| compound | space group | system | method | result |
|---|---|---|---|---|
| tetragonal Lu2BiO2 | #139 | - | SevenNet-0 (machine-learned potential) | E_f -2.73 eV/atom |
| cubic Hf3NbN | #221 | - | revTPSS | cell volume per atom 17.3 Å3/atom |
| monoclinic CoPdNi4 | #12 | uniaxial [100] strain of -3% | PBEsol+DMFT | long-time d-shell moment in the paramagnet (maximum over sites) 1.499 μ_B; largest instantaneous d-shell magnetic moment 1.834 μ_B; mass enhancement m*/m 3.003 |
| hexagonal MoWN4 | #187 | biaxial ε_∥ = +2%, (11-20) plane | r2SCAN meta-GGA | hole effective mass (harmonic mean over directions) 0.434 m0; energy relative to the unstrained structure 19.49 meV/atom; average in-plane stress (σ_xx + σ_yy)/2 (tensile > 0) 16.33 GPa |